Computed values

Compound  Space group  System  Method  Remark  Average electron effective mass [mₑ]
Cs4BaBr6  R-3c  +3.6% uniaxial strain along [11-20]  DFT (r2SCAN)  -  0.40
GeSc2Se2Te2  I-4m2  -2% biaxial strain in the (001) plane  DFT (PBE)  doubtful: the gap is so narrow that the bands may be inverted  0.44